Simulation summary

Formula & Symmetry & Method & Remark & Result \\
\hline
MnSn2 & I4/mcm & revPBE+D3 & in its own antiferromagnetic order & magnetic moment 0.00 μB per atom \\
monoclinic Nb3Se5Cl7 & P21/m, No. 11 & DFT-LDA & - & lattice constant a 7.472 Å; lattice constant b 12.403 Å; lattice constant c 7.871 Å; cell angle β 107.66 degrees \\